Computed values

r2SCAN-D4//ωB97X-D3(BJ) gives the protolysis reaction IrF6(g) + (CH3)3CNH2(g) → Ir((CH3)3CNH)F5(g) + HF(g) (remark: the same calculation in ωB97M-V missed its lab check on transition metals' reaction enthalpies; spin-contaminated; strong spin-orbit coupling is left out) a reaction enthalpy at 298 K of -88.3 kJ/mol. ωB97M-V//PBE0-D3(BJ) predicts that the gas-phase reaction InCl2(NHMe) → InHCl2 + HN=CH2 (remark: not checked against measurements) has a reaction enthalpy at 298 K of 103.4 kJ/mol, a Gibbs energy of reaction at 298 K and 1 bar of 58 kJ/mol, a Gibbs energy of reaction at 500 K and 1 bar of 26 kJ/mol and a Gibbs energy of reaction at 700 K and 1 bar of -7 kJ/mol.